| Formula | Space group | System | Theory | Lattice thermal conductivity along the a axis within a single 100 nm grain [W m-1 K-1] | Lattice thermal conductivity κ<sub>L</sub> of an individual 100 nm crystallite along the b axis [W m-1 K-1] | Intragrain lattice thermal conductivity along c for a grain size of 100 nm [W m-1 K-1] |
|---|---|---|---|---|---|---|
| KSrNb2O6F | Immm | at 300 K | r2SCAN meta-GGA | 3.5 | 3.1 | 0.95 |
| TiBaTeO<sub>6</sub> | P-31c, no. 163 | at 600 K | r2SCAN meta-GGA | 2.6 | 2.6 | 1.4 |